Simulation summary

Formula & Symmetry & Case & Functional & Remark & Migration barrier (in all three dimensions) [eV] & Solution energy at the highest saddle (against bulk Pt) [eV] & Energy of the true interstitial above the lowest form, where it takes a host atom's site [eV] & Migration barrier as a true interstitial, never resting on a host atom's site [eV] \\
\hline
ZrC & Fm-3m & Pt migration by the interstitial mechanism & r2SCAN meta-GGA & not checked against measurements & 2.48 & 8.30 & 2.12 & 0.37 \\